Calculated properties

PtSn2SSe5, atomically thin sheet by LDA -> computed minimum direct band gap 1.107 eV
In2S2Te (I41md, no. 109) by LDA -> harmonic mean of the directional hole effective masses 2.004 m0
NiCo2Fe2 (R3m, no. 160) by GGA-PBEsol -> lattice parameter along the a axis 2.466 Å, c 30.54 Å, density 8.928 g/cm^3, mean distance to the closest neighbouring atom 2.447 Å
Ba3SrH6N2Se12 (P-6), at 4 GPa by GGA-PBE -> volume per atom 21.4 A^3/atom